## LiFeHf$_2$O$_6$ (space group R3, #146), keeping the LiFeTi$_2$O$_6$ lattice
HSE06 results
lowest optical-branch frequency at the BZ center (negative for an imaginary mode): 140.1 cm⁻¹